Compound  Symmetry  Case  Theory  Remark  Result
NiCu9  Cm  -1% uniaxial strain along [001]  MEAM (force field)  -  energy relative to the unstrained structure 0.445 meV per atom; σ_uniaxial (tensile > 0) -1.210 GPa
Ba2AgSbO6  I4/m, No. 87  -1.2% uniaxial deformation along [001]  DFT (PBEsol)  -  energy relative to the unstrained structure 0.492 meV per atom; σ_uniaxial (tensile > 0) -0.909 GPa
ordered Al0.5Ga0.5N  P3m1, No. 156  uniaxial strain ∥ [0001]: +2.4%, transverse dimensions constant  MACE-MPA-0+D3(BJ) (machine-learned potential)  -  energy relative to the unstrained structure 7.373 meV per atom; σ_uniaxial (tensile > 0) 8.937 GPa
PbSnO3  R-3, No. 148  +1.5% uniaxial deformation along [1-100]  DFT (PBEsol)  -  energy relative to the unstrained structure 1.323 meV per atom; σ_uniaxial (tensile > 0) 1.604 GPa
WTeO6  Cmmm, No. 65  (100) biaxial strain, ε = -0.8%  DFT (PBEsol)  -  energy relative to the unstrained structure 2.996 meV per atom; avg. in-plane stress (+ = tension) -3.886 GPa
CdGa4Sb4S  R3m, No. 160  +0.8% uniaxial deformation along [11-20]  r2SCAN meta-GGA  -  energy relative to the unstrained structure 0.419 meV per atom; σ_uniaxial (tensile > 0) 0.662 GPa
wurtzite GaAs  -  (11-20) biaxial strain, ε = +3%  DFT-LDA  -  energy relative to the unstrained structure 18.95 meV per atom; avg. in-plane stress (+ = tension) 4.287 GPa
Ag4Au5Zn  P2/m, No. 10  -0.5% uniaxial deformation along [100]  PET-MAD-S 1.6 (machine-learned potential)  -  energy relative to the unstrained structure 0.080 meV per atom; σ_uniaxial (tensile > 0) -0.294 GPa
ordered Cd0.5Hg0.5S  R3m, No. 160  (10-10) biaxial strain, ε = -0.75%  Stillinger-Weber (force field)  -  energy relative to the unstrained structure 1.070 meV per atom; avg. in-plane stress (+ = tension) -0.921 GPa
Fe5Co3NiPd  Cm, No. 8  uniaxial strain ∥ [010]: +1.5%, transverse dimensions constant  DFT (PBEsol)  doubtful  energy relative to the unstrained structure 2.607 meV per atom
Pd10CdGaAs2  Pmmm, No. 47  +1% biaxial (100) strain at constant perpendicular cell length  PET-OMAD-S (machine-learned potential)  -  energy relative to the unstrained structure 3.323 meV per atom; avg. in-plane stress (+ = tension) 3.340 GPa
TaMnIr2  Pmmm, No. 47  (001) biaxial strain, ε = +1.5%  PET-OMat-S (machine-learned potential)  not the ground state  energy relative to the unstrained structure 7.657 meV per atom; avg. in-plane stress (+ = tension) 5.454 GPa
K2NiF4-type Ca2GeO4  -  (001) biaxial strain, ε = +1.5%  rigid-ion Morse (force field)  -  energy relative to the unstrained structure 3.958 meV per atom; avg. in-plane stress (+ = tension) 3.484 GPa
A15 Nb3Au  -  -3.6% biaxial (001) strain at constant perpendicular cell length  SevenNet-l3i5 (machine-learned potential)  -  energy relative to the unstrained structure 66.47 meV per atom; avg. in-plane stress (+ = tension) -17.65 GPa
AlB2-type VB2  -  (0001) biaxial strain, ε = -1.6%  PET-OMat-S (machine-learned potential)  -  energy relative to the unstrained structure 9.204 meV per atom; avg. in-plane stress (+ = tension) -11.99 GPa
In3PAs2  Imm2  +1.6% biaxial strain in the (001) plane  DFT (PBEsol)  -  energy relative to the unstrained structure 3.095 meV per atom; avg. in-plane stress (+ = tension) 1.154 GPa